compound; case; theory; remark; nearest-neighbour distance from the molecule's H to surface Al [Å]; adsorbate net charge from Bader analysis [e]
amorphous Al2O3 surface with an OH density of 7.2 nm⁻²; "H2 adsorbed on a full inhibitor layer of benzenethiol (bound by PhSH + OH* → C6H5S* + H2O; 2.7 per nm²), 1.11 nm² of surface per supercell"; r²SCAN+rVV10; "includes a surface proton's move; one patch of a glass that a learned potential made; the reference surface relaxed to a lower form; the slab has a lower form"; 2.43; -0.01